Calculated properties

MACE-MPA-0 (machine-learned potential) predicts that Ba3SnO in Imma (remark: without LO-TO splitting) has a highest Γ-point phonon frequency of 262 1/cm.